Computed values

Compound  Symmetry  System  Theory  Remark  Result
alpha-quartz SiO2  -  vacancy on the Si sublattice neighboring interstitial H (V_Si–H_i), most stable geometry for each charge state  DD-r²SCAN  depends on the cell's size; not checked against measurements  P_min (q = -1, EF at VBM), lowest principal value of the elastic dipole tensor Pij (P > 0 for expansion) -26.1 eV; intermediate principal value of the elastic dipole tensor (positive = expansive) for charge state -1, Fermi level at the VBM -6.6 eV; largest principal elastic dipole component, q = -1, Fermi level referenced to and set at the VBM (positive sign for lattice dilation) 4.2 eV
wurtzite AlN  P6_3mc  S replacing N neighboring Ti replacing Al (S_N–Ti_Al), most stable geometry for each charge state  DFT (r2SCAN)  not checked against measurements  algebraically smallest eigenvalue of Pij, the elastic dipole tensor, in the 0 charge state (positive if the crystal expands) 19.0 eV; intermediate eigenvalue of the elastic dipole tensor in charge state 0 (positive for lattice expansion) 24.6 eV; highest principal component of the elastic dipole tensor, P_max (charge state 0, positive for expansion of the host) 24.6 eV
4H-SiC  -  Mg replacing Si neighboring Si on the C site (Mg_Si–Si_C), most stable geometry for each charge state  DD-r²SCAN  not checked against measurements  algebraically smallest eigenvalue of Pij, the elastic dipole tensor, in the 0 charge state (positive if the crystal expands) 4.6 eV; intermediate eigenvalue of the elastic dipole tensor in charge state 0 (positive for lattice expansion) 37.2 eV; highest principal component of the elastic dipole tensor, P_max (charge state 0, positive for expansion of the host) 37.2 eV
zircon-type HfSiO4  -  Si on the Hf site neighboring a vacancy on the O sublattice (Si_Hf–V_O), most stable geometry for each charge state  hybrid DFT (HSE06)  the supercell may bias an open shell's anisotropy; not checked against measurements  P_min (q = -1, EF at VBM), lowest principal value of the elastic dipole tensor Pij (P > 0 for expansion) -4.2 eV; intermediate principal value of the elastic dipole tensor (positive = expansive) for charge state -1, Fermi level at the VBM 1.0 eV; largest principal elastic dipole component, q = -1, Fermi level referenced to and set at the VBM (positive sign for lattice dilation) 2.1 eV
theta-Al2O3  -  Ga replacing Al neighboring Hf replacing Al (Ga_Al–Hf_Al), most stable geometry for each charge state  DFT (r2SCAN)  not checked against measurements  P_min (q = +1, EF at VBM), lowest principal value of the elastic dipole tensor Pij (P > 0 for expansion) 14.4 eV; intermediate principal value of the elastic dipole tensor (positive = expansive) for charge state +1, Fermi level at the VBM 16.8 eV; largest principal elastic dipole component, q = +1, Fermi level referenced to and set at the VBM (positive sign for lattice dilation) 18.9 eV
monoclinic HfO2  -  C replacing O neighboring Ca replacing Hf (C_O–Ca_Hf), most stable geometry for each charge state  DFT (r2SCAN)  the pair may not be bound; the supercell may bias an open shell's anisotropy; not checked against measurements  P_min (q = -3, EF at VBM), lowest principal value of the elastic dipole tensor Pij (P > 0 for expansion) 14.7 eV; intermediate principal value of the elastic dipole tensor (positive = expansive) for charge state -3, Fermi level at the VBM 20.3 eV; largest principal elastic dipole component, q = -3, Fermi level referenced to and set at the VBM (positive sign for lattice dilation) 29.3 eV
zincite (ZnO)  -  Al replacing Zn neighboring N replacing O (Al_Zn–N_O), most stable geometry for each charge state  HSEsol  not checked against measurements  algebraically smallest eigenvalue of Pij, the elastic dipole tensor, in the 0 charge state (positive if the crystal expands) -3.2 eV; intermediate eigenvalue of the elastic dipole tensor in charge state 0 (positive for lattice expansion) -3.0 eV; highest principal component of the elastic dipole tensor, P_max (charge state 0, positive for expansion of the host) -2.8 eV
bixbyite In2O3  Ia-3  F replacing O neighboring Ga replacing In (F_O–Ga_In), most stable geometry for each charge state  DD-r²SCAN  not checked against measurements  P_min (q = +1, EF at VBM), lowest principal value of the elastic dipole tensor Pij (P > 0 for expansion) -8.1 eV; intermediate principal value of the elastic dipole tensor (positive = expansive) for charge state +1, Fermi level at the VBM -6.9 eV; largest principal elastic dipole component, q = +1, Fermi level referenced to and set at the VBM (positive sign for lattice dilation) -6.7 eV
face-centered cubic Au  -  Sn–vacancy pair (Sn_Au–V_Au), in the lowest-energy configuration along its migration path  RPBE  a rival form or path lies close; the same calculation in PBEsol missed its lab check  P_min, lowest principal value of the elastic dipole tensor Pij (P > 0 for expansion) -1.7 eV; intermediate eigenvalue of the elastic dipole tensor (positive for lattice expansion) -1.1 eV; largest eigenvalue of the defect force-dipole tensor (positive when the defect expands the lattice) -0.9 eV
HfZrO4  Pc  Ga on Hf's site next to Ta on Hf's site, an ordered alloy, in its lowest form at each charge  hybrid DFT (HSE06)  not checked against measurements  P_min (q = -2, EF at VBM), lowest principal value of the elastic dipole tensor Pij (P > 0 for expansion) -2.6 eV; intermediate principal value of the elastic dipole tensor (positive = expansive) for charge state -2, Fermi level at the VBM 9.6 eV; largest principal elastic dipole component, q = -2, Fermi level referenced to and set at the VBM (positive sign for lattice dilation) 12.5 eV
diamond cubic Si  Fd-3m  substitutional S dopant neighboring a substitutional S dopant (S_Si–S_Si), most stable geometry for each charge state  DFT (r2SCAN)  -  P_min (q = +2, EF at VBM), lowest principal value of the elastic dipole tensor Pij (P > 0 for expansion) -5.6 eV; intermediate principal value of the elastic dipole tensor (positive = expansive) for charge state +2, Fermi level at the VBM -5.6 eV; largest principal elastic dipole component, q = +2, Fermi level referenced to and set at the VBM (positive sign for lattice dilation) 13.6 eV
monoclinic ZrO2  -  C replacing O neighboring Y replacing Zr (C_O–Y_Zr), most stable geometry for each charge state  DFT (r2SCAN)  not checked against measurements  P_min (q = +3, EF at VBM), lowest principal value of the elastic dipole tensor Pij (P > 0 for expansion) 10.8 eV; intermediate principal value of the elastic dipole tensor (positive = expansive) for charge state +3, Fermi level at the VBM 16.2 eV; largest principal elastic dipole component, q = +3, Fermi level referenced to and set at the VBM (positive sign for lattice dilation) 22.2 eV
cubic Y2O3  -  interstitial Hf (Hf_i), in the lowest-energy configuration along its migration path  hybrid DFT (HSE06)  not checked against measurements  P_min (q = +2, EF at VBM), lowest principal value of the elastic dipole tensor Pij (P > 0 for expansion) 10.6 eV; intermediate principal value of the elastic dipole tensor (positive = expansive) for charge state +2, Fermi level at the VBM 10.6 eV; largest principal elastic dipole component, q = +2, Fermi level referenced to and set at the VBM (positive sign for lattice dilation) 18.1 eV
cubic BN  -  C replacing B neighboring C replacing N (C_B–C_N), most stable geometry for each charge state  DFT (r2SCAN)  not checked against measurements  algebraically smallest eigenvalue of Pij, the elastic dipole tensor, in the 0 charge state (positive if the crystal expands) 0.5 eV; intermediate eigenvalue of the elastic dipole tensor in charge state 0 (positive for lattice expansion) 0.8 eV; highest principal component of the elastic dipole tensor, P_max (charge state 0, positive for expansion of the host) 0.8 eV
zincblende ZnS  F-43m  interstitial B (B_i), in the lowest-energy configuration along its migration path  DFT-PBEsol  a rival form or path lies close; not checked against measurements  P_min (q = +3, EF at VBM), lowest principal value of the elastic dipole tensor Pij (P > 0 for expansion) 18.3 eV; intermediate principal value of the elastic dipole tensor (positive = expansive) for charge state +3, Fermi level at the VBM 18.3 eV; largest principal elastic dipole component, q = +3, Fermi level referenced to and set at the VBM (positive sign for lattice dilation) 20.7 eV
β-Ga2O3  C2/m  Zn replacing Ga neighboring Zn replacing Ga (Zn_Ga–Zn_Ga), most stable geometry for each charge state  DFT (r2SCAN)  not checked against measurements  algebraically smallest eigenvalue of Pij, the elastic dipole tensor, in the 0 charge state (positive if the crystal expands) 2.8 eV; intermediate eigenvalue of the elastic dipole tensor in charge state 0 (positive for lattice expansion) 7.5 eV; highest principal component of the elastic dipole tensor, P_max (charge state 0, positive for expansion of the host) 14.8 eV
zinc-blende ZnSe  F-43m  As on Se's site, in its lowest form at each charge  DFT (r2SCAN)  not checked against measurements  algebraically smallest eigenvalue of Pij, the elastic dipole tensor, in the 0 charge state (positive if the crystal expands) -2.9 eV; intermediate eigenvalue of the elastic dipole tensor in charge state 0 (positive for lattice expansion) 1.6 eV; highest principal component of the elastic dipole tensor, P_max (charge state 0, positive for expansion of the host) 1.6 eV
MgO  Fm-3m  Li replacing Mg neighboring Li replacing Mg (Li_Mg–Li_Mg), most stable geometry for each charge state  hybrid DFT (HSE06)  the supercell may bias an open shell's anisotropy; not checked against measurements  algebraically smallest eigenvalue of Pij, the elastic dipole tensor, in the 0 charge state (positive if the crystal expands) -3.1 eV; intermediate eigenvalue of the elastic dipole tensor in charge state 0 (positive for lattice expansion) -0.4 eV; highest principal component of the elastic dipole tensor, P_max (charge state 0, positive for expansion of the host) 7.1 eV
wurtzite GaN  -  Mn replacing Ga neighboring interstitial Li (Mn_Ga–Li_i), most stable geometry for each charge state  DFT (r2SCAN)  the pair may not be bound; not checked against measurements  P_min (q = +2, EF at VBM), lowest principal value of the elastic dipole tensor Pij (P > 0 for expansion) 1.0 eV; intermediate principal value of the elastic dipole tensor (positive = expansive) for charge state +2, Fermi level at the VBM 8.0 eV; largest principal elastic dipole component, q = +2, Fermi level referenced to and set at the VBM (positive sign for lattice dilation) 12.6 eV
rutile SnO2  -  In replacing Sn neighboring Sb replacing Sn (In_Sn–Sb_Sn), most stable geometry for each charge state  hybrid DFT (HSE06)  the supercell may bias an open shell's anisotropy; not checked against measurements  P_min (q = +1, EF at VBM), lowest principal value of the elastic dipole tensor Pij (P > 0 for expansion) -2.3 eV; intermediate principal value of the elastic dipole tensor (positive = expansive) for charge state +1, Fermi level at the VBM 4.1 eV; largest principal elastic dipole component, q = +1, Fermi level referenced to and set at the VBM (positive sign for lattice dilation) 8.0 eV
zincblende ZnTe  -  interstitial F (F_i), in the lowest-energy configuration along its migration path  DFT-PBEsol  not checked against measurements  P_min (q = -1, EF at VBM), lowest principal value of the elastic dipole tensor Pij (P > 0 for expansion) 0.3 eV; intermediate principal value of the elastic dipole tensor (positive = expansive) for charge state -1, Fermi level at the VBM 0.3 eV; largest principal elastic dipole component, q = -1, Fermi level referenced to and set at the VBM (positive sign for lattice dilation) 1.2 eV
diamond-cubic Ge  Fd-3m  substitutional Bi dopant neighboring interstitial F (Bi_Ge–F_i), most stable geometry for each charge state  DFT (r2SCAN)  -  algebraically smallest eigenvalue of Pij, the elastic dipole tensor, in the 0 charge state (positive if the crystal expands) 10.8 eV; intermediate eigenvalue of the elastic dipole tensor in charge state 0 (positive for lattice expansion) 10.8 eV; highest principal component of the elastic dipole tensor, P_max (charge state 0, positive for expansion of the host) 12.0 eV
α-quartz GeO2  -  interstitial S (S_i), in the lowest-energy configuration along its migration path  DFT (r2SCAN)  a rival form or path lies close; not checked against measurements  P_min (q = +2, EF at VBM), lowest principal value of the elastic dipole tensor Pij (P > 0 for expansion) 0.9 eV; intermediate principal value of the elastic dipole tensor (positive = expansive) for charge state +2, Fermi level at the VBM 3.7 eV; largest principal elastic dipole component, q = +2, Fermi level referenced to and set at the VBM (positive sign for lattice dilation) 12.8 eV
zincblende InP  -  Be replacing In neighboring P on the In site (Be_In–P_In), most stable geometry for each charge state  DD-r²SCAN  -  P_min (q = -1, EF at VBM), lowest principal value of the elastic dipole tensor Pij (P > 0 for expansion) -20.7 eV; intermediate principal value of the elastic dipole tensor (positive = expansive) for charge state -1, Fermi level at the VBM -19.7 eV; largest principal elastic dipole component, q = -1, Fermi level referenced to and set at the VBM (positive sign for lattice dilation) -2.8 eV